{"formula": "RbIn₃Cr₂O₈(OH)₆", "sg": "R-3m", "xc": "r2SCAN meta-GGA", "electron effective mass in the ab plane [mₑ]": 9.9, "electron m* (∥ c) [mₑ]": 6.2}